DFT results

Compound	Symmetry	Case	Method	Remark	Result	lab value
TiS2 (titanium disulphide)	P42/mnm	-	r²SCAN	-	formation energy -1.41 eV per atom	TiS2 (hexagonal, P-3m1): formation enthalpy -407.1 kJ/mol, or -1.406 eV/atom (298 K)
La2TaNbO8	C2	-	PBE0	-	calculated smallest direct gap 6.369 eV	-
SnCd2HgS4	I-42m	-	PET-OMat-S (machine-learned potential)	-	volume 28.3 Å³ per atom	-
Na4Cu2I5Cl	C2/m	-	AM05	-	mean electron effective mass 0.26 electron masses	-
MoCu3	Pmmm	-	optB88-vdW	doubtful: it includes the strain energy of another functional's geometry	formation energy 0.23 eV per atom	-
Y2ScNbO7	Cmcm	-	MACE-MPA-0 (machine-learned potential)	without LO-TO splitting	highest zone-center phonon frequency 913 cm⁻¹	-
NbCoPtAl	F-43m	-	WC	-	net magnetic moment 0.35 μB per atom	-
CaPbSn2O6	Pmm2	pressure: 12 GPa	r²SCAN	-	volume 12.6 Å³ per atom	-